Calculated properties

[GGA-PBEsol] wurtzite AlN with 8.33% Mg and 4.17% V on the cation sublattice, stress-free, one quasi-random Al42Mg4V2N48 cell, single domain (remark: not checked against measurements): piezoelectric stress constant e33 = 1.64 C/m2, piezoelectric stress constant e31 = -0.61 C/m2, piezoelectric stress constant e15 = -0.31 C/m2, effective e31 of a clamped film = -1.20 C/m2
[ωB97M-V without VV10//ωB97X-D3(BJ)] gaseous GaBr3(CO), name: tribromo(carbonyl)gallium: permanent dipole moment (PDM) = 2.55 D
[LAK + Landauer transport] substitutional S on Ru sites at the Σ3 (112)[1-10] STGB in CsCl-structured RuAl, 2.29 solute atoms per nm² (remark: the same calculation in r2SCAN missed its lab check on pure metals' clean boundaries; may not be converged): additional specific resistance due to the solute = 0.623 fΩ m², areal resistance = 1.32 fΩ m², electron reflection coefficient R (mean) = 64.3 %, Landauer G/A = 0.4873 ×10¹⁵ S/m²
[HISS] N_O defect in a-In-Ga-Zn-O with a cation ratio of In:Ga:Zn = 4:1:1, at an O site originally bonded to In at 2.11 Å, In at 2.11 Å, In at 2.11 Å (remark: a learned potential made the glass; not checked against measurements, and a related check on crystals missed; a single hole may be bound too weakly; one site in one model; may include the glass's own relaxation): effective U parameter (correlation energy) = 0.79 eV
[HSE06 on r2SCAN geometries] In-Ga-Zn oxide (amorphous, 4:2:3 metal atomic ratio), Ga atom (bonded to 4 O; 2.88 Å from the defect) at an O vacancy holding two H (charge +2; as one H on metal and a hydroxyl; the missing O was bonded to 3 In; nearest metals In at 2.1 Å, In at 2.5 Å, Zn at 2.8 Å, In at 2.9 Å and Zn at 3.4 Å) (remark: such values missed their lab check; a learned potential made the glass; the sign means little, as η is near 1): ⁷¹Ga C_Q = -21.3 MHz
[PBE0-D3(BJ)//ωB97X-D3(BJ)] ion-pair production in the gas phase (e + SiHF2Cl → SiHFCl⁺ + F⁻ + e) (remark: not checked against measurements): thermodynamic threshold (T = 0 K) = 11.48 eV
[r²SCAN] O at the Σ17 (410)[001] symmetric tilt grain boundary in fcc Cu, interstitial, 1.26 solute atoms per nm²: smallest distance between an oxygen atom and any copper atom = 1.94 Å, Bader charge of the O solute = -1.16 e, expansion normal to the boundary relative to the clean boundary = 0.09 Å
[transition-state theory on r2SCAN+rVV10 (no better than guessing on published processes)] bare Ru(0001) surface relative to amorphous SiO2 with 4.1 OH nm⁻², initial uptake of RuO4 after the inhibitor benzotriazole (100 Pa; a full layer wherever it stays), precursor at 10 Pa (remark: this method missed its lab check on sticking probabilities; first steps on ideal surfaces, not a film's selectivity; one patch of a glass that a learned potential made; the limits are for a further step that takes 1 s or no time; the slab has a lower form; this approach missed its lab check on selectivity; uptake on Ru(0001) may be too high; uptake on SiO2 may be too low): lower estimate of log10 of the relative uptake rate, Ru(0001) vs. SiO2, at T = 150 °C = 11.3, lower estimate of log10 of the relative uptake rate, Ru(0001) vs. SiO2, at T = 250 °C = 5.3, lower estimate of log10 of the relative uptake rate, Ru(0001) vs. SiO2, at T = 350 °C = 5.0, upper limit of the common logarithm of the uptake rate on Ru(0001) divided by that on SiO2, 150 °C = 23.4, upper limit of the common logarithm of the uptake rate on Ru(0001) divided by that on SiO2, 250 °C = 7.9, upper limit of the common logarithm of the uptake rate on Ru(0001) divided by that on SiO2, 350 °C = 9.2